{"formula": "WMoN2", "sg": "P3m1, No. 156", "case": "under biaxial strain of -1.5% in the (10-10) plane", "xc": "LDA", "V/N [Å³/atom]": 11.3}
{"formula": "KLiTi4O8", "sg": "F-43m, No. 216", "xc": "MACE-MPA-0 (machine-learned potential)", "V/N [Å³/atom]": 12.1}
{"formula": "Pt2Pd2GeSi", "sg": "Cm", "xc": "PBEsol", "formation energy per atom [eV atom⁻¹]": -0.58}
{"formula": "MnSe (manganese(II) selenide)", "sg": "Fm-3m, No. 225", "case": "keeping the MnS lattice", "xc": "PBE", "density of electronic states g(E) within roughly 0.2 eV on either side of the Fermi level [states/eV per atom]": 0.632, "Fermi-surface average of v_F [10⁵ m/s]": 5.844, "spin polarization near E_F [%]": -28.39, "largest local magnetic moment (spin contribution) [μB]": 3.800}